At the SevenNet-l3i5 (machine-learned potential) level, MnIr2Al3 in P4/mmm shows a bulk modulus B of 131 GPa.
At the r2SCAN level, GaAl3Sb2As2 in Amm2 shows a bulk modulus B of 63 GPa.
At the PBEsol level, CaCuBi in P63mc shows a bulk modulus B of 54 GPa.
According to SevenNet-0 (machine-learned potential), MnCoPt2Ni2 in P2/m has a bulk modulus B of 144 GPa.
At the PBEsol level, Na2Li2IrO4 in C2/m shows a bulk modulus B of 75 GPa.
At the SevenNet-l3i5+D3(BJ) (machine-learned potential) level, HfSe5 in Cmcm shows a bulk modulus B of 27 GPa.
According to PBEsol, K2HfH2F4 in Amm2 has a bulk modulus B of 55 GPa.
At the r2SCAN level, Mg2Ge2PSbAs2 in C2 shows a bulk modulus B of 58 GPa.
According to r2SCAN+D3(BJ), AlSiS3 in P-31m has a bulk modulus B of 42 GPa.
At the EAM (force field) level, Co4CuPt3Ni6 in P1 shows a bulk modulus B of 193 GPa.
At the PET-OMAD-S (machine-learned potential) level, SrLa2Ag6 in P6/mmm (remark: doubtful: it relaxed to a cell whose proportions differ from the given one's by over 8%) shows a bulk modulus B of 51 GPa.
At the PBEsol level, CoNiCu6 in P3m1 shows a bulk modulus B of 183 GPa.
According to SevenNet-0 (machine-learned potential), BaIrPtS4O2 in C2 has a bulk modulus B of 38 GPa.
According to r2SCAN, Cs2Rb2TeSe in Imma has a bulk modulus B of 13 GPa.
At the PET-OMat-S (machine-learned potential) level, ZnCd5S2SeTe3 in Cm shows a bulk modulus B of 42 GPa.
At the MACE-MPA-0 (machine-learned potential) level, Ba3YHf2O9 in P-3m1 shows a bulk modulus B of 120 GPa.
According to PET-MAD-S 1.6 (machine-learned potential), SrCaInN in Cmcm has a bulk modulus B of 41 GPa.
At the PET-OMAD-S (machine-learned potential) level, PtPdAgB in R3m shows a bulk modulus B of 129 GPa.
According to SevenNet-l3i5 (machine-learned potential), Co3NiB4 in Cm has a bulk modulus B of 303 GPa.
At the PBEsol level, BaIr2GaSn in P4/nmm shows a bulk modulus B of 113 GPa.
At the r2SCAN level, Cd2SPo in I-42d shows a bulk modulus B of 46 GPa.
According to PBEsol, AgTlS2 in I-42d has a bulk modulus B of 58 GPa.
According to r2SCAN, Nb2WSi4Ge2 in C2 has a bulk modulus B of 187 GPa.
At the PET-OMat-S (machine-learned potential) level, ZnIn2S4 in P-42m shows a bulk modulus B of 41 GPa.